Calculations on RbZnTiCl6 (space group C2, no. 5) with r²SCAN+U+rVV10 yield a mean Ti spin moment together with the spin it induces in its surroundings of 1 Bohr magnetons. With r2SCAN, we obtain for GdYScSbO7 (space group Imma, no. 74) a mean Gd spin moment together with the spin it induces in its surroundings of 7 Bohr magnetons. With r2SCAN, we obtain for fcc palladium a mean Pd spin moment together with the spin it induces in its surroundings of 0.41 Bohr magnetons. With r²SCAN+U, we obtain for AlNbVO6 (space group P42nm, no. 102) a mean V spin moment together with the spin it induces in its surroundings of 1 Bohr magnetons. Calculations on CaV2O5 (space group Pmmn, no. 59) with r²SCAN+U yield a mean V spin moment together with the spin it induces in its surroundings of 1 Bohr magnetons. With r2SCAN, we obtain for ruthenium oxide (space group Pbcn, no. 60) a mean Ru spin moment together with the spin it induces in its surroundings of 1.31 Bohr magnetons. With r²SCAN+rVV10, we obtain for Cs2RhO3 (space group Cmcm, no. 63) a mean Rh spin moment together with the spin it induces in its surroundings of 1 Bohr magnetons. Calculations on Na2NiFeF7 (space group Imma) with r²SCAN+U yield a mean Ni spin moment together with the spin it induces in its surroundings of 2 Bohr magnetons and a mean Fe spin moment together with the spin it induces in its surroundings of 5 Bohr magnetons. Calculations on TiIn2 (space group P4/mmm, no. 123) with r2SCAN yield a mean Ti spin moment together with the spin it induces in its surroundings of 1.18 Bohr magnetons. With r²SCAN+U+rVV10, we obtain for Tl4FeCl6 (space group Cc, no. 9) a mean Fe spin moment together with the spin it induces in its surroundings of 4 Bohr magnetons. Calculations on NaAg2TeCl8 (space group P2/m, no. 10) with r2SCAN yield a mean Ag spin moment together with the spin it induces in its surroundings of 0.33 Bohr magnetons. With r²SCAN+U, we obtain for PbZnMnF6 (space group P-31c, no. 163) a mean Mn spin moment together with the spin it induces in its surroundings of 5 Bohr magnetons.